Simulation summary

- Al2 Cu1 Ru1 (space group #123): PBEsol (remark: doubtful) electron-phonon coupling constant λ 0.321
- HfMo2 (space group Fd-3m): r²SCAN electron-phonon coupling constant λ 0.279, electrons' mean free path at 300 K 10.72 nm
- 3R-calcium disilicide, uniaxial [1-100] strain of +2.4%, laterally clamped: PBEsol electron-phonon coupling constant λ 0.166, electrons' mean free path at 300 K 13.64 nm
- fluorite-type platinum dialuminide, under biaxial strain of +0.8% in the (110) plane: PBEsol electron-phonon coupling constant λ 0.407, electrons' mean free path at 300 K 13.31 nm
- copper (Cu), at 16 GPa: PBEsol electron-phonon coupling constant λ 0.102, electrons' mean free path at 300 K 47.38 nm; vs experiment: Cu (Fm-3m) at ambient pressure: electron–phonon coupling constant 0.08 (femtosecond pump-probe reflectivity)
- Ag1 Nb3 (space group #65), fixed Mo₃Ag cell: PBEsol electron-phonon coupling constant λ 0.685, electrons' mean free path at 300 K 7.070 nm
- CsCl-type InPd: r²SCAN electron-phonon coupling constant λ 0.492, electrons' mean free path at 300 K 9.461 nm
- silver (Ag): PBEsol electron-phonon coupling constant λ 0.121, electrons' mean free path at 300 K 52.68 nm; vs experiment: electron–phonon coupling constant 0.11 (tunnelling)
- B2 MgAg (space group Pm-3m): PBEsol electron-phonon coupling constant λ 0.232, electrons' mean free path at 300 K 25.44 nm
- L12 ScAl3 (space group Pm-3m), -4.5% biaxial strain in the (110) plane: PBEsol electron-phonon coupling constant λ 0.194, electrons' mean free path at 300 K 23.19 nm
- AlB2-type vanadium diboride (space group #191), sheared by +6.75% between the [0001] and [11-20] axes: r²SCAN electron-phonon coupling constant λ 0.344, electrons' mean free path at 300 K 8.741 nm
- antifluorite diiridium phosphide: r²SCAN electron-phonon coupling constant λ 0.244, electrons' mean free path at 300 K 24.35 nm
- B2 RhAl (space group Pm-3m): r²SCAN electron-phonon coupling constant λ 0.116, electrons' mean free path at 300 K 59.82 nm
- fcc Ca (space group Fm-3m): r²SCAN electron-phonon coupling constant λ 0.125, electrons' mean free path at 300 K 24.56 nm
- Ge2 Hf1 Si2 Ti1 (space group #22): PBEsol electron-phonon coupling constant λ 0.338, electrons' mean free path at 300 K 10.35 nm
- body-centered cubic lithium: r²SCAN electron-phonon coupling constant λ 0.431, electrons' mean free path at 300 K 12.92 nm; vs experiment: Li (phase not stated): electron–phonon coupling constant 0.4 (recommended thermodynamic lambda)